Simulation summary

Within PBEsol, TaVO5 in Cm (+4.5% uniaxial strain along [100], other dimensions held) is found to have a hole effective mass m_h* harmonically averaged over directions of 2.421 m_0, an elastic strain energy of 21.51 meV per atom and an applied uniaxial stress (σ > 0 for tension) of 11.65 GPa.
tetragonal YScInN3 in I4mm, #107 ((100) biaxial strain, ε_∥ = +2%, ε_⊥ = 0) was studied in WC (remark: doubtful), where its CBM effective mass equals 0.29 m_0.
Within PBE, trigonal RhCo2 in P-3m1, #164 (remark: without LO-TO splitting) is found to have a highest phonon wavenumber at q = 0 (without LO–TO splitting) of 272 cm-1.
Within GFN1-xTB (tight binding), orthorhombic ordered Si0.5Ge0.5 in Imm2, #44 (biaxially strained by +1% in the (010) plane) (remark: doubtful: the gap is so narrow that the bands may be inverted) is found to have a hole effective mass m_h* harmonically averaged over directions of 0.183 m_0.